First-principles data

crystal	symmetry	system	theory	calculated energy gap [eV]
CoFe$_{2}$Pd	P3m1	-	WC	0.00
Si$_{8}$C$_{3}$Ge$_{5}$	Cm	+1.2% biaxial strain parallel to (001)	GFN1-xTB (tight binding)	0.00